Calculations on GaB3As3Sb (Pmm2) with PBEsol yield a formation energy from the elements of 0.13 eV/atom. Calculations on Li2TaNbO6 (Fm-3m) with revTPSS yield a formation energy from the elements of -2.44 eV/atom. Calculations on calcium titanate (CaTiO₃) (P4mm) with LDA (remark: doubtful: it relaxed to a cell whose proportions differ from the given one's by over 8%) yield a formation energy from the elements of -3.47 eV/atom. In the lab, CaTiO3 (perovskite, Pnma) shows a formation enthalpy of -1661 kJ/mol (298.15 K). Calculations on Cu3Au-type NbIr₃ with PBEsol yield a formation energy from the elements of -0.63 eV/atom. Calculations on SnSi₂O₆ (C222) with PBEsol yield a formation energy from the elements of -2.27 eV/atom. With PBE, we obtain for Ba2BiTaO6 (R-3) a formation energy from the elements of -2.54 eV/atom. Calculations on MgCdZn2O4 (Pm) with PBE+D3(BJ) (remark: doubtful: it includes the strain energy of another functional's geometry) yield a formation energy from the elements of -1.59 eV/atom. With PET-OMAD-S (machine-learned potential), we obtain for Sn₂CSi₅ (Cmm2) a formation energy from the elements of 0.31 eV/atom. Calculations on lithium bismuthate (LiBiO₃) (R3̄) with r²SCAN yield a formation energy from the elements of -1.29 eV/atom. With PET-OMat-S (machine-learned potential), we obtain for MnCoPd₃Ni₃ (P4̄m2) a formation energy from the elements of -0.04 eV/atom. Calculations on SnSi₂CGe₂ (Imm2) with PBE yield a formation energy from the elements of 0.40 eV/atom. With PBE+U, we obtain for Ba4Co3F14 (P-62m) a formation energy from the elements of -3.38 eV/atom.